First-principles data

Calculations on Sb on B's site in h-BN (space group P63/mmc) with r2SCAN+rVV10 yield a Bader charge of the Sb atom in charge state +2 of 2.53 e, a Bader charge of the Sb atom in charge state +1 of 1.99 e, a Bader charge of the Sb atom in charge state 0 of 1.72 e and a Bader charge of the Sb atom in charge state -2 of 0.94 e.

With r2SCAN+rVV10, we obtain for substitutional Sb on the Se site in 2H-molybdenum diselenide (space group P6_3/mmc, no. 194) a Bader charge of the Sb atom in charge state -1 of -0.01 e.

Calculations on substitutional Sb on the As site in AlIn3As4 (space group P-43m, no. 215) (alloy with ordered site occupancies) with r2SCAN+rVV10 yield a Bader charge of the Sb atom in charge state 0 of -0.88 e.

Calculations on Sb on Ti's site in cubic SrTiO3 (space group Pm-3m) with r²SCAN yield a Bader charge of the Sb atom in charge state +1 of 3.14 e.